DFT results

With r²SCAN with HSE06 band edges, we obtain for ScGa2 on CdZnTe2(001) (remark: this method failed its lab check) a Φ_Bn of 0.48 eV and a Φ_Bp of 0.99 eV.